Ca₄Au₃Ge (No. 25) by r²SCAN => ε2^inter(0.5 eV) 48, ε2^inter(0.75 eV) 38, ε2^inter(1 eV) 30, ε2^inter(1.25 eV) 20, ε2^inter(1.5 eV) 13, ε2^inter(2 eV) 11
MnNi₂Rh (No. 123) by r²SCAN => ε2^inter(0.5 eV) 52, ε2^inter(0.75 eV) 44, ε2^inter(1 eV) 48, ε2^inter(1.25 eV) 37, ε2^inter(1.5 eV) 33, ε2^inter(2 eV) 23
La₂Pd₄Ge₃Bi (No. 115) by r²SCAN => ε2^inter(0.5 eV) 72, ε2^inter(0.75 eV) 40, ε2^inter(1 eV) 29, ε2^inter(1.25 eV) 25, ε2^inter(1.5 eV) 14, ε2^inter(2 eV) 12
Ca₆PtAg₅ (No. 65) by r²SCAN => ε2^inter(0.5 eV) 19, ε2^inter(0.75 eV) 8.0, ε2^inter(1 eV) 7.7, ε2^inter(1.25 eV) 11, ε2^inter(1.5 eV) 10, ε2^inter(2 eV) 7.7
Y₃MgIr₂PdZn₂ (No. 38) by r²SCAN => ε2^inter(3 eV) 15, ε2^inter(5 eV) 6.2
Hf₄InC₂Te (No. 187) by r²SCAN => ε2^inter(0.5 eV) 43, ε2^inter(0.75 eV) 44, ε2^inter(1 eV) 34, ε2^inter(1.25 eV) 29, ε2^inter(1.5 eV) 19, ε2^inter(2 eV) 14
SrCa2Ag3 (P4/mmm) by r²SCAN => ε2^inter(0.5 eV) 15, ε2^inter(0.75 eV) 5.1, ε2^inter(1 eV) 3.5, ε2^inter(1.25 eV) 4.3, ε2^inter(1.5 eV) 5.6, ε2^inter(2 eV) 10
MgPd₂Au₈ (No. 71) by r²SCAN => ε2^inter(0.5 eV) 61, ε2^inter(0.75 eV) 31, ε2^inter(1 eV) 24, ε2^inter(1.25 eV) 16, ε2^inter(1.5 eV) 13, ε2^inter(2 eV) 12
Pd₈SiSb₂ (No. 12) by r²SCAN => ε2^inter(3 eV) 10, ε2^inter(5 eV) 7.1
TmPt₂Sn (No. 194) by r²SCAN => ε2^inter(3 eV) 9.7, ε2^inter(5 eV) 8.6
Sc₂VCo₃ (No. 166) by r²SCAN => ε2^inter(3 eV) 17, ε2^inter(5 eV) 8.8
Pd₃Te₄ (No. 12) by r²SCAN => ε2^inter(0.5 eV) 97, ε2^inter(0.75 eV) 83, ε2^inter(1 eV) 50, ε2^inter(1.25 eV) 38, ε2^inter(1.5 eV) 28, ε2^inter(2 eV) 14
LaRh₂Al₅ (No. 71) by r²SCAN => ε2^inter(3 eV) 10, ε2^inter(5 eV) 7.9
Sr3Mn2WO9 (P-3m1) by r2SCAN+U => ε2^inter(0.5 eV) 19, ε2^inter(0.75 eV) 7.1, ε2^inter(1 eV) 3.2, ε2^inter(1.25 eV) 3.3, ε2^inter(1.5 eV) 3.4, ε2^inter(2 eV) 4.7
TaAuAl2 (P4/mmm) by r²SCAN => ε2^inter(3 eV) 14, ε2^inter(5 eV) 13
ZrFeBC (No. 129) by r²SCAN => ε2^inter(0.5 eV) 33, ε2^inter(0.75 eV) 41, ε2^inter(1 eV) 49, ε2^inter(1.25 eV) 45, ε2^inter(1.5 eV) 28, ε2^inter(2 eV) 23
Mg2CuGa2 (C2/m) by r²SCAN => ε2^inter(0.5 eV) 80, ε2^inter(0.75 eV) 58, ε2^inter(1 eV) 33, ε2^inter(1.25 eV) 25, ε2^inter(1.5 eV) 20, ε2^inter(2 eV) 18
ErIrGa (No. 62) by r²SCAN => ε2^inter(3 eV) 17, ε2^inter(5 eV) 7.7
Hf₅Rh₆Au (No. 71) by r²SCAN => ε2^inter(3 eV) 14, ε2^inter(5 eV) 14
Ir₅In₂Sn₅ (No. 107) by r²SCAN => ε2^inter(0.5 eV) 57, ε2^inter(0.75 eV) 34, ε2^inter(1 eV) 21, ε2^inter(1.25 eV) 16, ε2^inter(1.5 eV) 18, ε2^inter(2 eV) 16
AgIn (No. 11) by r²SCAN => ε2^inter(0.5 eV) 76, ε2^inter(0.75 eV) 73, ε2^inter(1 eV) 53, ε2^inter(1.25 eV) 38, ε2^inter(1.5 eV) 28, ε2^inter(2 eV) 19
Sc₃MgZn₄ (No. 139) by r²SCAN => ε2^inter(0.5 eV) 107, ε2^inter(0.75 eV) 41, ε2^inter(1 eV) 29, ε2^inter(1.25 eV) 18, ε2^inter(1.5 eV) 14, ε2^inter(2 eV) 15
SrAu₄Zn₂Al (No. 166) by r²SCAN => ε2^inter(3 eV) 7.3, ε2^inter(5 eV) 4.1
La₅In (No. 189) by r²SCAN => ε2^inter(0.5 eV) 116, ε2^inter(0.75 eV) 74, ε2^inter(1 eV) 57, ε2^inter(1.25 eV) 48, ε2^inter(1.5 eV) 36, ε2^inter(2 eV) 25
RuCuZn₄ (No. 65) by r²SCAN => ε2^inter(3 eV) 11, ε2^inter(5 eV) 6.3
Y₄Rh₂Zn (No. 123) by r²SCAN => ε2^inter(0.5 eV) 41, ε2^inter(0.75 eV) 33, ε2^inter(1 eV) 34, ε2^inter(1.25 eV) 33, ε2^inter(1.5 eV) 19, ε2^inter(2 eV) 9.5
ordered MnCoNiIn₀.₅Al₀.₅ (No. 115) by r²SCAN => ε2^inter(0.5 eV) 14, ε2^inter(0.75 eV) 6.6, ε2^inter(1 eV) 7.2, ε2^inter(1.25 eV) 10, ε2^inter(1.5 eV) 13, ε2^inter(2 eV) 22
Ba2GaBi5 (I4mm) by r2SCAN+rVV10 => ε2^inter(3 eV) 11, ε2^inter(5 eV) 5.0
Sc4RhCu3 (Pmmm) by r²SCAN => ε2^inter(3 eV) 8.1, ε2^inter(5 eV) 9.7
La₃Au₂Zn (No. 65) by r²SCAN => ε2^inter(0.5 eV) 56, ε2^inter(0.75 eV) 45, ε2^inter(1 eV) 30, ε2^inter(1.25 eV) 22, ε2^inter(1.5 eV) 19, ε2^inter(2 eV) 19
ordered CaIrGa₀.₅Al₁.₅ (No. 8) by r²SCAN => ε2^inter(3 eV) 8.9, ε2^inter(5 eV) 4.6
AgZn₆Ga₁₂ (No. 148) by r²SCAN => ε2^inter(0.5 eV) 180, ε2^inter(0.75 eV) 135, ε2^inter(1 eV) 96, ε2^inter(1.25 eV) 74, ε2^inter(1.5 eV) 55, ε2^inter(2 eV) 30